{"formula": "ZrIr2H7", "sg": "C2", "xc": "r²SCAN", "density [g/cm³]": 7.88, "energy above competing phases [meV/atom]": 93, "cohesive energy [eV/atom]": 3.82}
{"formula": "ordered Cs0.5Rb0.5Au", "sg": "I4_1/amd", "xc": "GGA-PBE", "density [g/cm³]": 5.26, "energy above competing phases [meV/atom]": 14, "cohesive energy [eV/atom]": 2.18}
{"formula": "YCo5P3", "sg": "Pnma", "xc": "r²SCAN", "density [g/cm³]": 7.30, "energy above competing phases [meV/atom]": -8, "cohesive energy [eV/atom]": 4.98, "states at Fermi level [per eV per atom]": 0.38}
{"formula": "barium strontium arsenide Ba3Sr2As4", "sg": "Cmc2_1", "xc": "r²SCAN", "density [g/cm³]": 4.92, "energy above competing phases [meV/atom]": 21, "cohesive energy [eV/atom]": 3.69}
{"formula": "Fe2RhIrAl", "sg": "I4mm", "xc": "r²SCAN", "density [g/cm³]": 10.96, "cohesive energy [eV/atom]": 5.64, "states at Fermi level [per eV per atom]": 0.328}
{"formula": "cesium manganese iron sulfide CsMnFeS3", "sg": "C222_1", "xc": "r2SCAN+rVV10", "density [g/cm³]": 3.69, "energy above competing phases [meV/atom]": 24, "cohesive energy [eV/atom]": 4.14}
{"formula": "TaLiOF4", "sg": "C2/m", "xc": "r2SCAN+rVV10", "density [g/cm³]": 5.21, "energy above competing phases [meV/atom]": 28, "cohesive energy [eV/atom]": 5.71}
{"formula": "lithium calcium phosphide LiCaP", "sg": "P6_3/mmc", "xc": "r²SCAN", "density [g/cm³]": 2.24, "energy above competing phases [meV/atom]": 25, "cohesive energy [eV/atom]": 3.52}
{"formula": "Ba3H4Cl", "sg": "P-31m", "xc": "r2SCAN+rVV10", "density [g/cm³]": 4.02, "energy above competing phases [meV/atom]": 26, "cohesive energy [eV/atom]": 3.24, "states at Fermi level [per eV per atom]": 0.27}
{"formula": "copper bromide CuBr", "sg": "I4/m", "measured": "CuBr (zincblende, F-43m): density 5.17 g/cm³", "xc": "rev-vdW-DF2", "density [g/cm³]": 4.31, "energy above competing phases [meV/atom]": 130}
{"formula": "scandium copper telluride Sc4CuTe2", "sg": "I4/mcm", "xc": "GGA-PBE", "density [g/cm³]": 5.07, "cohesive energy [eV/atom]": 4.23, "states at Fermi level [per eV per atom]": 0.91}
{"formula": "S4N2F4", "sg": "P-1", "xc": "r2SCAN+D4", "density [g/cm³]": 2.28, "energy above competing phases [meV/atom]": 524}
{"formula": "palladium chromium oxide PdCrO4", "sg": "Cmcm", "xc": "r2SCAN+rVV10", "density [g/cm³]": 4.64, "energy above competing phases [meV/atom]": 91, "cohesive energy [eV/atom]": 4.55}
{"formula": "thallium molybdenum chloride TlMoCl6", "sg": "R-3m", "xc": "r2SCAN+U+rVV10", "density [g/cm³]": 4.06, "energy above competing phases [meV/atom]": 101}
{"formula": "Y2Al", "sg": "Pnma", "measured": "density 4.344 g/cm³ (X-ray density)", "xc": "r²SCAN", "density [g/cm³]": 4.24, "energy above competing phases [meV/atom]": -2, "cohesive energy [eV/atom]": 4.28, "states at Fermi level [per eV per atom]": 0.78}
{"formula": "rubidium sodium beryllium fluoride RbNaBe2F6", "sg": "I4/mmm", "xc": "r²SCAN", "density [g/cm³]": 2.77, "energy above competing phases [meV/atom]": 27, "cohesive energy [eV/atom]": 4.80}